Simulation summary

LAK on r2SCAN geometries run on InGaZnO4 in the amorphous state, In atom (bonded to 4 O; to 5 O without the defect; 2.82 Å from the defect) at an O vacancy holding two H (charge +2; as one H on metal and a hydroxyl; the missing O was bonded to 2 In, 1 Ga and 1 Zn; nearest metals In at 2.0 Å, Zn at 2.1 Å, Ga at 2.3 Å, In at 2.8 Å and Zn at 3.2 Å) (remark: such values missed their lab check, which had only other elements; a learned potential made the glass; the sign means little, as η is near 1) finished: quadrupole coupling C_Q of ¹¹⁵In = 252 MHz